HSE06 predicts that a neutral tellurium-on-selenium antisite defect (site 3 of 3) in Cd<sub>3</sub>Mg<sub>2</sub>Se<sub>3</sub>Te<sub>2</sub> (Cm) (supercell size: 30 atoms) has a calculated largest eigenvalue gap in the neighborhood of the Fermi level of 1.362 eV and a calculated gap between the highest occupied and lowest unoccupied levels of 1.362 eV. LDA predicts that the (11-20) surface of HfNbCN (P3m1) (6.2 Å film) has a calculated bandgap energy of 0.0 eV. PBEsol predicts that a film, in (100) orientation, of AgCsBr<sub>2</sub> (roughly 10 Å in thickness, outermost Ag sites occupied by Li) has a valence band maximum below the vacuum level of 5.2 eV. LDA gives a neutral Cr vacancy (site 1 of 2) in MnCr2GeSe6 (R3) (30-atom cell) a N(E) within ~0.4 eV of E<sub>F</sub> of 0.418 states/eV per atom, a spin polarization near the Fermi level of 42.38 %, a net spin magnetic moment per cell of 22.93 Bohr magnetons and a maximum atom-resolved spin moment of 3.924 Bohr magnetons.